Simulation summary

The (01-11) surface of W2Al (P-3m1) was studied in r2SCAN meta-GGA (remark: on (01−11)), where its r2SCAN N$_2$(g) dissociative chemisorption barrier equals 0.00 eV.